DFT-PBEsol run on SrPdIrGe2 (I-4m2) finished: (ρλ)_ab = 13.36 10⁻¹⁶ Ω m², ρλ figure of merit for c-axis transport = 16.23 10⁻¹⁶ Ω m², Hill-averaged Poisson ratio = 0.322, longitudinal sound velocity vl (polycrystalline) = 3.836 km s⁻¹, transverse acoustic velocity vT in polycrystalline form = 1.967 km s⁻¹, Debye temperature from elastic constants = 246.1 K
DFT-PBEsol run on ZrZn2Ga (I4/mmm), constrained to the ZrAu2Ga lattice finished: (ρλ)_ab = 13.31 10⁻¹⁶ Ω m², ρλ figure of merit for c-axis transport = 9.364 10⁻¹⁶ Ω m²
DFT-r2SCAN run on Pt2Al (I4/mmm) finished: (ρλ)_ab = 9.091 10⁻¹⁶ Ω m², ρλ figure of merit for c-axis transport = 8.460 10⁻¹⁶ Ω m²
DFT-PBEsol run on body-centered cubic Mo, +3% uniaxial deformation along [001], cell otherwise fixed finished: (ρλ)_ab = 6.118 10⁻¹⁶ Ω m², ρλ figure of merit for c-axis transport = 6.162 10⁻¹⁶ Ω m², E_strained − E_unstrained = 20.97 meV/atom, applied uniaxial stress (σ > 0 for tension) = 13.64 GPa
DFT-PBEsol run on AuCu2In (P4/mmm) finished: (ρλ)_ab = 8.267 10⁻¹⁶ Ω m², ρλ figure of merit for c-axis transport = 8.172 10⁻¹⁶ Ω m², Hill-averaged Poisson ratio = 0.375, longitudinal sound velocity vl (polycrystalline) = 3.942 km s⁻¹, transverse acoustic velocity vT in polycrystalline form = 1.763 km s⁻¹, Debye temperature from elastic constants = 239.8 K
DFT-PBEsol run on Mg3IrAu2 (P4/mmm) finished: (ρλ)_ab = 13.09 10⁻¹⁶ Ω m², ρλ figure of merit for c-axis transport = 11.24 10⁻¹⁶ Ω m², Hill-averaged Poisson ratio = 0.317, longitudinal sound velocity vl (polycrystalline) = 3.894 km s⁻¹, transverse acoustic velocity vT in polycrystalline form = 2.014 km s⁻¹, Debye temperature from elastic constants = 264.6 K
DFT-r2SCAN run on LaScGa2 (P4/mmm) finished: (ρλ)_ab = 15.04 10⁻¹⁶ Ω m², ρλ figure of merit for c-axis transport = 30.42 10⁻¹⁶ Ω m²
r2SCAN+rVV10 run on NbPt2Al (P4/mmm) finished: (ρλ)_ab = 8.012 10⁻¹⁶ Ω m², ρλ figure of merit for c-axis transport = 13.29 10⁻¹⁶ Ω m²
DFT-PBEsol run on ZnY2ScN (P4/mmm) finished: (ρλ)_ab = 16.98 10⁻¹⁶ Ω m², ρλ figure of merit for c-axis transport = 16.65 10⁻¹⁶ Ω m², Hill-averaged Poisson ratio = 0.224, longitudinal sound velocity vl (polycrystalline) = 5.911 km s⁻¹, transverse acoustic velocity vT in polycrystalline form = 3.525 km s⁻¹, Debye temperature from elastic constants = 431.7 K
DFT-PBEsol run on VCuAl2 (P4/mmm), constrained to the VPtAl2 lattice finished: (ρλ)_ab = 18.47 10⁻¹⁶ Ω m², ρλ figure of merit for c-axis transport = 13.73 10⁻¹⁶ Ω m²
DFT-r2SCAN run on Pt2CuIn (I4/mmm) finished: (ρλ)_ab = 12.52 10⁻¹⁶ Ω m², ρλ figure of merit for c-axis transport = 8.051 10⁻¹⁶ Ω m²
DFT-PBEsol run on Nb2TiAu2 (I4/mmm) finished: (ρλ)_ab = 9.090 10⁻¹⁶ Ω m², ρλ figure of merit for c-axis transport = 18.07 10⁻¹⁶ Ω m², Hill-averaged Poisson ratio = 0.381
DFT-PBEsol run on Ti3C2N (I4/mmm) finished: (ρλ)_ab = 11.66 10⁻¹⁶ Ω m², ρλ figure of merit for c-axis transport = 11.46 10⁻¹⁶ Ω m², Hill-averaged Poisson ratio = 0.203, longitudinal sound velocity vl (polycrystalline) = 10.36 km s⁻¹, transverse acoustic velocity vT in polycrystalline form = 6.324 km s⁻¹, Debye temperature from elastic constants = 975.5 K
DFT-r2SCAN run on MgSc2Zr (P4mm) finished: (ρλ)_ab = 14.87 10⁻¹⁶ Ω m², ρλ figure of merit for c-axis transport = 53.74 10⁻¹⁶ Ω m²
DFT-r2SCAN run on Cu2In (I4/mmm) finished: (ρλ)_ab = 8.773 10⁻¹⁶ Ω m², ρλ figure of merit for c-axis transport = 13.39 10⁻¹⁶ Ω m²
DFT-r2SCAN run on NbRhNi (I4mm), on the lattice of NbRhAu finished: (ρλ)_ab = 12.74 10⁻¹⁶ Ω m², ρλ figure of merit for c-axis transport = 24.14 10⁻¹⁶ Ω m²